Simulation summary

Calculations on a tetragonal ordered In0.8Al0.2N(100) slab (space group I-4m2) (t_film = 3.4 Å) with PBEsol+D3(BJ) (remark: doubtful: it includes the strain energy of another functional's geometry) yield a surface energy per unit area of 1.33 J m⁻². Calculations on the Va(N)⁰ defect in hexagonal Ta4NbVN6 (space group P-6) (simulation box of 36 atoms) with HSE yield a density of states within about 0.4 eV of the Fermi energy of 0.123 states/eV per atom, a spin polarization near EF of 23.07 %, a net spin magnetisation per cell of 1.608 Bohr magnetons and a maximum local spin moment of 1.182 Bohr magnetons. Calculations on hexagonal CaLaPt4In2 (space group P-6m2) with HSE yield a density of states within about 0.2 eV of the Fermi energy of 0.359 states/eV per atom. With MACE-MPA-0 (machine-learned potential), we obtain for Sc2BiO2 (space group I4/mmm) an elastic tensor component C44 of 8.24 GPa, a VRH Poisson's ratio of 0.335, an aggregate compressional wave velocity VP of 4.145 km/s, a transverse sound velocity vt of the polycrystalline aggregate of 2.065 km/s and a Debye temperature from elastic constants of 266.7 K. Calculations on Cs substituting for Rb (8-fold site) in Rb4CdCl6 (space group R-3c) (1 in 16) with r²SCAN yield a calculated widest gap in the density of states around EF of 4.684 eV and a calculated energy gap between occupied and unoccupied states of 4.684 eV. Calculations on a rhombohedral KIrSe2(11-20) slab (space group R-3m) (t_film = 11.6 Å) with r²SCAN yield a mean nearest-neighbour (NN) spacing of 2.650 Å, a geometric slab thickness excluding atomic radii of 10.78 Å and a closest atom–atom distance of 2.377 Å. Calculations on the (0001) surface of MnNi3 (space group P63/mmc) (8.1 Å film) with AM05 yield a net magnetization of 1.27 μ_B/atom. Calculations on a trigonal Sc3Pt2(10-10) slab (space group P-3m1) (t_film = 15.7 Å) with DFT-LDA (remark: doubtful: it includes the strain energy of another functional's geometry) yield a surface energy per unit area of 1.95 J m⁻². Calculations on the Va(S)⁰ defect (next to 2 Mo and 1 V) in a sheet of MoVS4 (simulation box of 36 atoms) with r²SCAN+SOC yield a density of states within about 0.4 eV of the Fermi energy of 0.417 states/eV per atom. Calculations on a trigonal Y3AsS2(10-10) slab (space group P-3m1) (t_film = 3.4 Å) with r²SCAN+rVV10 yield a surface energy per unit area of 1.37 J m⁻². Calculations on Sb substituting for Mg (site 1 of 2) in Mg2Cd6S3Se5 (space group Cm) (1 in 4) with r²SCAN (remark: doubtful: the moment doesn't fit the electron count, so bands are partly filled on this k-mesh) yield a net spin magnetisation per cell of 0.890 Bohr magnetons and a maximum local spin moment of 0.322 Bohr magnetons. Calculations on a monoclinic NiV2S4(010) slab (space group C2/m) (t_film = 7.9 Å) with SevenNet-l3i5 (machine-learned potential) yield a surface energy per unit area of 0.64 J m⁻².